First-principles data

Within PBE, the (110) surface of tetragonal SiS2 (I-42d) (8.0 Å film) is found to have a surface energy of 0.56 J m⁻².